Task: estimate the r2SCAN+U result for Li₆CoFeC₂O₁₄P₂ (space group Pm).
Answer: electrons per atom (filled shells, P 3p) 1.1, band centre from the valence band top (filled shells, P 3p) -6.97 eV, electrons per atom (filled shells, O 2p) 5.0 and band centre from the valence band top (filled shells, O 2p) -4.71 eV